Formula, Space group, Case, Theory, "Nearest-neighbour K–Ga distance, charge state +1 [Å]"
zinc-blende GaAs, F-43m, interstitial K, r2SCAN, 2.68